Calculated properties

- Ca2IrAl (#160), wavelength: 633, thickness: 10: r2SCAN minimum plasma frequency over polarization directions 3.89 eV, power reflection coefficient at 633 nm 37 %, Q_LSP (−ε′/ε″) at 633 nm 0.00, lightness index L* 72, redness (a*) -6, CIELAB b* -9